{"compound": "B2 ScIr", "space_group": "Pm-3m", "system": "r2SCAN structure", "method": "LAK", "Fermi velocity averaged over the Fermi surface [×10⁵ m/s]": 7.68}
{"compound": "wurtzite AlN with Ca on 16.7% of the cation sites and Zr on 16.7% of the cation sites", "system": "(0001) film at -2% biaxial strain, one quasi-random Al32Ca8Zr8N48 cell", "method": "r²SCAN+rVV10", "volume per cation site [Å³]": 23.87, "c/a": 1.621, "average internal parameter u": 0.3810, "mean in-plane stress (tensile positive) [GPa]": -5.7}
{"compound": "amorphous InGaZnO4", "system": "In atom (bonded to 5 O; 3.89 Å from the defect) at an O vacancy (charge +2; the missing O was bonded to 2 In and 1 Zn; nearest metals In at 1.9 Å, In at 2.3 Å, Zn at 2.4 Å, Ga at 3.4 Å and Ga at 3.5 Å)", "method": "r²SCAN", "remark": "not checked against measurements; a learned potential made the glass; includes a lasting rearrangement of the glass; without the cell's charged background, about 0.2 eV higher per unit of positive charge; with the core hole its sign may differ", "In 1s binding energy shift without final-state effects, relative to the In average in the defect-free film [eV]": 0.20, "initial-state In 1s core-level binding energy shift relative to the same atom in the defect-free structure [eV]": 0.13}
{"compound": "monoclinic HfO2", "system": "point defect Se_O, lowest-energy configuration for each charge state", "method": "DD-r²SCAN", "remark": "not checked against measurements", "charge-state transition level (0/-1) referenced to the VBM [eV]": 6.07, "pressure coefficient of ε(0/-1) − E_V [meV/GPa]": 26, "pressure coefficient of the depth of the (0/-1) charge transition level below the conduction band edge [meV/GPa]": -18}
{"compound": "3C-SiC", "system": "point defect Li_Si", "method": "DD-RSH-CAM", "remark": "a charge may not be stable", "charge-state transition level (-2/-3) referenced to the VBM [eV]": 2.36, "charge-state transition level (-2/-3) under the CBM [eV]": 0.09}
{"compound": "a free-standing (111) film of 2 cation layers cut from monoclinic (P21/c) ZrO2", "system": "in-plane lattice relaxed, with areas as cut, bare", "method": "r²SCAN+rVV10", "remark": "not checked against measurements; the film left that phase as it relaxed, and what it became depends on the search", "cation layer 1–2 spacing (surface layer = 1, avg. of both sides) [angstrom]": 3.063}
{"compound": "the gas-phase reaction Al(CH3CH(CH3)O)Cl2 → AlCl2 + CH3CH(CH3)O", "method": "r²SCAN+rVV10//PBE0-D3(BJ)", "remark": "not checked against measurements", "enthalpy of reaction at 298 K [kJ/mol]": 449.9}
{"compound": "Si0.5Ge0.5(100)-(2×1) slab with one Cl adsorbed on each atom of the surface dimers", "system": "reaction Cl* + B2H6 → H* + B2H5Cl, supercell area of 1.22 nm²", "method": "r²SCAN+rVV10", "remark": "one random arrangement of the alloy", "B–Cl separation at the saddle point for the bond that forms [angstrom]": 2.11, "H–Si separation at the saddle point for the bond that forms [angstrom]": 1.62, "d_TS(Cl–Si) of the bond cleaved in the reaction [angstrom]": 2.44, "d_TS(B–H) of the bond cleaved in the reaction [angstrom]": 1.39, "lower bound on the saddle-point imaginary frequency [1/cm]": 308, "zero-point correction to the TS energy referenced to the separated reactants [eV]": -0.03}